Computed values

r2SCAN+rVV10 predicts that the reaction Ga-O + H2O → Ga-OH + H-O of one molecule with one Ga-O bond in a-Ga$_{2}$O$_{3}$ (at one 1.79 Å bond picked for a low product, with the attacked Ga bonded to 4 O, and the leaving O to 2 Ga at an angle of 103° to the bond, at the transition state) (remark: a learned potential made the glass; other bonds change too; the attacked bond doesn't fully break) has a Bader charge on Ga at the site of attack of 1.99 e, an AIM charge on the departing oxygen atom of -1.26 e, an AIM charge on the oxygen atom from the reactant molecule of -1.27 e and a Bader charge of the transferred hydrogen of 0.61 e.